Task: estimate the rev-vdW-DF2//r2SCAN+rVV10 result for the reaction Hf(NMe2)4 → C8H23HfN4* + H* (by C-H scission, on the surface's metal atoms; Hf(NMe2)4 = tetrakis(dimethylamido)hafnium) at a full inhibitor layer of aniline (bound by aniline → C6H6N* + ½ H2; 3.9 per nm²) on Mo(110)-(2×1)-O (0.5 ML, threefold hollow sites) (cell footprint 1.82 nm²) (remark: not checked against measurements; a product has no bond to the surface, and might desorb; the inhibitors move aside, over an unknown barrier).
Answer: reaction energy before product desorption, relative to the separated reactants 0.44 eV

Q: What does transition-state theory on HSE06-D3(BJ)//r2SCAN+rVV10 give for the reaction Ru(Et-chd)* + H2 → Ru(H2)* + Et-chd (with the co-reactant's H-H bond parted) on amorphous Ta2O5 with 4.7 OH per nm², carrying the product of Ru(PhEt)(Et-chd) → RuC8H12* + C8H10* (and then C8H10 leaves to the gas) (1.27 nm² slab cell, gas phase at 10 Pa) (remark: not checked against measurements; a barrierless path may exist; a higher saddle may lie on the way; a lower path may exist; includes a rearrangement of the surface; one patch of a glass that a learned potential made; the precursor's own reaction is doubtful; the slab has a lower form)?
A: The log10(net TOF / s⁻¹) at 150 °C, without competing reactions is -9.8, the log10(net TOF / s⁻¹) at 250 °C, without competing reactions is -7.4, the log10(net TOF / s⁻¹) at 350 °C, without competing reactions is -5.8 and the log10(net TOF / s⁻¹) at 450 °C, without competing reactions is -4.6.